We ran r2SCAN+rVV10 on a Cl atom (in Cl3Si; bonded to Si, and to Zr of the surface; one of 2 alike) of reacted SiCl4 (split into Cl3Si (on O and Zr) and Cl (on Zr)) on ZrO₂(1̄11) (monoclinic, clean surface) (at a coverage of 0.75/nm²) (remark: other products may be lower) and found that its length of the Cl–Si bond is 2.06 angstrom, its Cl–Zr(surf) bond length is 3.11 angstrom and its height relative to the topmost heavy atom of the surface before adsorption is 1.8 angstrom.
When a Cl atom (in Cl2Si; bonded to Si) of reacted Si2Cl6 (split into ClSi (on Ru), 3 × Cl (on Ru) and Cl2Si (on Ru)) on clean Ru(0001) (at a coverage of 0.99/nm²) is calculated with r2SCAN+rVV10 (remark: other products may be lower), the length of the Cl–Si bond is 2.06 angstrom and the height relative to the topmost heavy atom of the surface before adsorption is 3.7 angstrom.